Computed values

formula	system	method	remark	dopant or impurity segregation energy, bulk Mo substitutional site as zero (negative if trapped) [eV]
Ti at the bcc Mo Σ9 (114)[1-10] symmetric tilt GB	substitutional at a Mo site 2.9 Å from the GB plane, one solute per 0.84 nm²	r2SCAN meta-GGA	this method missed its lab check	0.09